First-principles data

amorphous SiO2 with 4.1 OH per nm², reaction O-H* + O-NbF4* → (O)2NbF3* + HF (later ligand exchange; following O-H* + NbF5 → O-NbF4* + HF; the grafted Nb is bonded to one O and one OH of the surface), 1.45 nm² cell by ωB97M-V//r2SCAN+rVV10 with a CCSD(T) cluster correction (remark: not checked against measurements; one patch of a glass that a learned potential made) -> energy of reaction to the separated products 1.33 eV, ΔE_rxn (adsorbed products, before desorption) 1.05 eV, E_des of the gaseous product 0.29 eV